Crystal  Case  Method  Remark  Bader atomic charge q(O) in the electronic ground state [e]  Final-state Bader charge of O, including the core-hole charge [e]
fluorinated (001)-oriented m-HfO₂ slab with 7.6 bridge-bonded F atoms per nm²  surface O atom (bonded to 2 Hf, and to Si of the adsorbate; 0.4 Å below the adsorbate-free surface's top heavy atom) beside intact adsorbed SiF4, adsorbate coverage of 0.95 per nm²  r2SCAN on r2SCAN+rVV10 geometries  one of several forms of this termination; the surface is metastable, as it has a lower form; at best metastable, as a reacted form is lower  -1.43  -0.84